Calculated properties

[PBEsol] Cd2Mg2S3Se [#65], neutral antisite cadmium on the magnesium sublattice, 32-atom supercell: mean density of states in a window of roughly ±0.4 eV centred on EF = 0.124 states/eV per atom
[r2SCAN] BaO8Ta5 [#83], neutral tantalum vacancy (4-fold site), 28-atom supercell: mean density of states in a window of roughly ±0.4 eV centred on EF = 0.221 states/eV per atom
[GAM] Cu3Sn [#139]: mean density of states in a window of roughly ±0.4 eV centred on EF = 0.261 states/eV per atom
[HSE06] Al3CuGa4La2 [#21]: mean density of states in a window of roughly ±0.4 eV centred on EF = 0.236 states/eV per atom
[LDA] UScS3 [Cmcm], As substituting for S (site 1 of 2), 16.7% As: mean density of states in a window of roughly ±0.4 eV centred on EF = 1.364 states/eV per atom, spin polarization near EF = 79.20 %, net μ_spin per cell = 4.203 Bohr magnetons, maximum local spin moment = 1.858 Bohr magnetons
[HSEsol] TaNb2MoC2 [P3m1], Zr substituting for Ta, 1 in 4: mean density of states in a window of roughly ±0.4 eV centred on EF = 0.271 states/eV per atom
[r2SCAN-L] AuPd2Zr [#139]: mean density of states in a window of roughly ±0.4 eV centred on EF = 0.353 states/eV per atom
[HSE06] AsNV2 [#194], tin at the vanadium position, 1-in-16 replacement: mean density of states in a window of roughly ±0.4 eV centred on EF = 0.476 states/eV per atom
[vdW-DF] AgAlBaH6 [#216]: mean density of states in a window of roughly ±0.4 eV centred on EF = 0.043 states/eV per atom
[HSE06+D3(BJ)] Hf2Se3Te3Ti [#156], arsenic at the tellurium position (site 3 of 3), 1-in-12 replacement: mean density of states in a window of roughly ±0.4 eV centred on EF = 0.122 states/eV per atom
[r2SCAN] Cu5O8Zn [#216], neutral copper vacancy (4-fold site), 28-atom supercell: mean density of states in a window of roughly ±0.4 eV centred on EF = 0.396 states/eV per atom, spin polarization near EF = 80.96 %, net μ_spin per cell = 13 Bohr magnetons, maximum local spin moment = 0.936 Bohr magnetons
[MS-B86bl] AlSi2Y [#164], neutral silicon vacancy (4-fold site), 32-atom supercell: mean density of states in a window of roughly ±0.4 eV centred on EF = 0.317 states/eV per atom
[r2SCAN] FeS6Ta2 [#12], neutral tantalum vacancy, 27-atom supercell: mean density of states in a window of roughly ±0.4 eV centred on EF = 0.192 states/eV per atom, spin polarization near EF = -25.43 %, net μ_spin per cell = 7.003 Bohr magnetons, maximum local spin moment = 2.453 Bohr magnetons
[r2SCAN] AlMg7 [#139] (remark: doubtful): mean density of states in a window of roughly ±0.4 eV centred on EF = 0.417 states/eV per atom
[PBEsol] A15 AuV3, iron at the gold position, 1-in-8 replacement: mean density of states in a window of roughly ±0.4 eV centred on EF = 1.329 states/eV per atom
[LDA] Sn2Ge5Si [Pm], neutral Ge vacancy (site 5 of 5), 32-atom cell: mean density of states in a window of roughly ±0.4 eV centred on EF = 0.216 states/eV per atom
[HSE06] niobium(II) oxide [#221], tungsten at the niobium position, doped with 16.7% tungsten: mean density of states in a window of roughly ±0.4 eV centred on EF = 0.329 states/eV per atom
[rev-vdW-DF2] Nb2PdTe6, iridium at the niobium position in a sheet, 1-in-6 replacement: mean density of states in a window of roughly ±0.4 eV centred on EF = 0.341 states/eV per atom
[r2SCAN] AlAsIn2N2 [#156], silicon at the arsenic position, 1-in-4 replacement: mean density of states in a window of roughly ±0.4 eV centred on EF = 0.110 states/eV per atom
[rVV10] Mo3S7SnTe [#156], scandium at the molybdenum position (site 1 of 3), 1-in-9 replacement: mean density of states in a window of roughly ±0.4 eV centred on EF = 0.217 states/eV per atom
[HISS] ordered In0.6Ga0.4Te [#12], neutral antisite indium on the tellurium sublattice (site 1 of 3), 30-atom supercell: mean density of states in a window of roughly ±0.4 eV centred on EF = 0.286 states/eV per atom
[HSEsol] Ni3Ti-type Pd3Ti: mean density of states in a window of roughly ±0.4 eV centred on EF = 0.263 states/eV per atom
[HISS] CN4V2W3 [#156], neutral antisite vanadium on the tungsten sublattice (site 3 of 3), 40-atom supercell (remark: doubtful: the average over energy may be far from the value at the Fermi level itself, and can even change the other way): mean density of states in a window of roughly ±0.4 eV centred on EF = 0.307 states/eV per atom
[r2SCAN] BaFeLaO4 [#107], neutral lanthanum vacancy, 35-atom supercell: mean density of states in a window of roughly ±0.4 eV centred on EF = 0.100 states/eV per atom, spin polarization near EF = 81.90 %, net μ_spin per cell = 22 Bohr magnetons, maximum local spin moment = 3.642 Bohr magnetons